Simulation summary

r²SCAN-L gives Cu7Pb (Fm-3m) an average DOS within approximately ±0.2 eV of the Fermi level of 0.287 states/eV per atom.
N12 gives RhSb2 (P21/c) (+1.2% uniaxial strain along [100]) a calculated energy band gap of 0.0 eV.
r²SCAN+D3(BJ) predicts that triclinic C₄H₂₀Cl₆Ir₂O₆ (P1̄, No. 2) (under 2 GPa pressure) has an average volume per atom of 10 Å³/atom.
r²SCAN+D3(BJ) gives monoclinic zirconium titanium selenide (Zr₃Ti₂Se₁₀) (C2/m, No. 12) a calculated density of 5.312 g/cm^3, a mean nearest-neighbour (NN) spacing of 2.609 Å, an a-axis length of 13.84 Å, a lattice constant b of 3.699 Å, a cell parameter along the c axis of 14.17 Å and a conventional-cell β of 91.98 degrees.
MACE-MPA-0 (machine-learned potential) gives Y2ReRu2 (Immm) (remark: without LO-TO splitting) a top zone-centre optical mode of 203 cm⁻¹.
hybrid DFT (HSE06) gives In (Im-3m) a calculated energy band gap of 0.0 eV. Experiment gives In (I4/mmm) a band gap of 0 eV (a metal, no gap).
hybrid DFT (HSE06) predicts that orthorhombic Sb₃NbO₇ (C222₁, No. 20) has a calculated energy band gap of 2.0 eV.
hybrid DFT (HSE06) gives HfPd2Cu (P4/mmm) (remark: doubtful: it includes the strain energy of another functional's geometry) a total energy with respect to the I4/mmm structure of 49.26 meV per atom.